Crystal & Case & Theory & Remark & Final-state component of the Al 2p3/2 CLS (referenced to the substrate line) [eV] \\
\hline
AlN(0001), with NH2 on three in four of the top Al atoms and NH3 on the rest & surface Al atom (bonded to 3 N, and to Cl of the adsorbate; 2.0 Å below the adsorbate-free surface's top heavy atom) beside reacted SiCl4 (split into Cl3H2NSi (with NH2 from the slab, with no bond to the surface) and Cl (on Al)), coverage 1.00 per nm² & r²SCAN ΔSCF on r²SCAN+rVV10 geometries & its lab check passed, but had no case like this; the slab has an unscreened polarization field; other products may be lower & 0.04 \\